Calculated properties

Pb5SnO6 (Pm), sheet, 1 layer
functional: rVV10
remark: doubtful
electron affinity: 2.16 eV

bixbyite indium oxide (Ia-3), Vac_{In}⁰ (site 2 of 2), 40-atom supercell
functional: r2SCAN
net μ_spin per cell: 3 Bohr magnetons
maximum local spin moment: 0.309 Bohr magnetons

RuRh (C2/m)
functional: r2SCAN
separation of the closest pair of atoms: 2.638 Å

TaAsP (C2/m), (100) face, 15.9 Å thin film
functional: PBEsol
surface formation energy: 1.83 J/m²

KO3Br, (11-20) film, approx. thickness 12 Å, S instead of the outermost O
functional: PBEsol
ionization potential (IP): 6.43 eV

Cs2GeF6 (Fm-3m), (110) surface, 9.7 Å film
functional: PBE0@PBE
calculated bandgap: 8.86 eV

MgPb3O4 (I4mm), sheet, number of layers: 1
functional: vdW-DF-C09
remark: doubtful
electron affinity: 1.48 eV

LaYTa2O8 (P2), Nb_{Ta} (site 1 of 2), 1/4 substitution
functional: PBEsol
cell parameter a: 5.195 Å
cell length b: 5.546 Å
c: 5.379 Å
average distance from the dopant site to its 6 nearest neighbors: 2.024 Å
per-atom volume change ΔV/V_0: -0.190 %

2H-aluminum phosphide
functional: PBEsol
cell parameter a: 3.859 Å
c: 6.336 Å
ρ: 2.355 g cm⁻³
average nearest-neighbor distance: 2.365 Å
separation of the closest pair of atoms: 2.365 Å
observed: AlP (cubic, F-43m): density 2.4 g/cm³ (300 K)

HfTi3 (P63/mmc), (0001) surface, 7.0 Å film
functional: PBEsol
calculated bandgap: 0.00 eV

Ni3Sn3Bi (Cm)
functional: MACE-MPA-0 (machine-learned potential)
VRH shear modulus G: 39.99 GPa
modulus of elasticity (Hill average): 104.6 GPa
Poisson's ratio (Voigt–Reuss–Hill average): 0.308
speed of sound (longitudinal, polycrystalline): 3.960 km s⁻¹
polycrystalline shear wave velocity: 2.084 km s⁻¹
Debye characteristic temperature from elastic data: 259.6 K

ordered Al0.25In0.75 (I4/mmm)
functional: r2SCAN
remark: doubtful: the cell and its end members may not have kept one structure
alloy formation energy referenced to the I4/mmm phases of indium and aluminum: 140.1 meV per atom

Li2ClF (P4/mmm), (110) face, 7.2 Å thin film
functional: PBE
remark: doubtful: the cells may differ in a second way, such as a distortion that only some of them made, so their differences needn't come from the stated change
electron affinity: 1.26 eV

CdSnSb2 (R3m)
functional: PBEsol
cell parameter a: 4.622 Å
c: 22.29 Å

cadmium oxide (Fm-3m), P_{O}, 1/16 substitution
functional: HSEsol
calculated largest energy gap near the Fermi level: 0.292 eV
calculated HOMO-LUMO energy gap ΔE_HL: 0.000 eV
observed: undoped CdO (Fm-3m): optical gap 2.3 eV

zinc oxide, (11-20) face, 4.9 Å thin film
functional: PBE
ionization potential (IP): 6.04 eV
observed: ZnO (P63mc): ionisation energy 7.4 eV